Calculated properties

Q: What does LDA (VWN) give for a P-on-Se substitution in TiZrS2Se2 [P-3m1] (P doping level: 25%)?
A: The electronic density of states near the Fermi level (within about 0.4 eV) is 0.320 states/eV per atom.

Q: What does PBEsol give for an AlNb2C MAX phase(11-20) slab (t_film = 6.2 Å)?
A: The specific surface energy is 2.88 J/m².

Q: What does r2SCAN give for the (100) surface of BPS4 [I-4] (13.2 Å film)?
A: The specific surface energy is 0.65 J/m².

Measurements on Ge3N4 (phase not stated) find a formation enthalpy of -68.2 kJ/mol (298 K).
Q: What does PBEsol give for beta-Ge3N4 [P63/m] (remark: doubtful)?
A: The formation energy per atom is -0.19 eV atom⁻¹.

Q: What does PBE give for a Ti-on-Nb substitution in double perovskite NbScBa2O6 [Fm-3m] (1 out of 4)?
A: The theoretical widest DOS gap near the Fermi level EF is 2.692 eV and the theoretical occupied-unoccupied gap is 0.000 eV.

Q: What does SevenNet-l3i5 (machine-learned potential) give for a neutral Te vacancy defect in HfSeTe [P3m1] (pure-element reservoirs, 27-atom supercell) (remark: doubtful: it includes the strain energy of another functional's geometry)?
A: The formation energy E_f is 1.81 eV.

Q: What does PBE give for the (001) surface of YTaO4 [P21/c] (7.5 Å film)?
A: The ionization energy is 6.09 eV.

Q: What does PBE+D3(BJ) give for a neutral Se-on-S antisite (site 3 of 6) in Sn2S3Se [P3m1] (pure-element reservoirs, 36-atom supercell)?
A: The formation energy E_f is 0.25 eV.

Q: What does rev-vdW-DF2 give for a sheet of α-SnSe [Pnma] (1 layer) (remark: doubtful)?
A: The cleaving energy is 0.49 J/m².

Q: What does PBEsol give for a CaRb2H4(001) slab [I4/mmm] (t_film = 14.6 Å)?
A: The ionization energy is 4.02 eV.

Task: estimate the HSE06@PBE result for a Li3PS2Se2(110) slab [Fmm2] (t_film = 11.6 Å) (remark: doubtful: the step to a band edge, which was taken from another method's bands, may not hold here).
Answer: theoretical bandgap energy 3.22 eV

Task: estimate the PBEsol result for a Cd2PI(11-20) slab [P3m1] (t_film = 6.5 Å).
Answer: ionization energy 5.41 eV

Task: estimate the PBEsol result for an AlTi(11-20) slab [P-6m2] (t_film = 5.7 Å).
Answer: E_vac − EF 3.50 eV

Task: estimate the PBE+D3(BJ) result for a neutral S vacancy defect in Hf2SSeTe2 [P3m1] (24-atom supercell).
Answer: avg. 1NN radial relaxation around the defect (+ outward, − inward) 0.053 Å and largest atomic shift in the host crystal 0.054 Å

Task: estimate the LAK result for a Mo-on-vanadium substitution in VTaC [P-3m1] (1 out of 8).
Answer: electronic density of states near the Fermi level (within about 0.4 eV) 0.373 states/eV per atom

Task: estimate the PBE result for LaIrGe3 [I4mm].
Answer: electronic density of states near the Fermi level (within about 0.4 eV) 0.328 states/eV per atom